DFT results

| Compound | Symmetry | System | Method | Result |
|---|---|---|---|---|
| hexagonal Zr5Si3O | P6_3/mcm | - | r2SCAN meta-GGA | atomic volume 16.8 Å3/atom |
| LiAlW2Si3N8 | Pm | temperature: 300 | HSE06 hybrid DFT | HSE06 lattice thermal conductivity κ_lat in the c direction at 300 K from the phonon Boltzmann equation 7.02 W/(m·K) |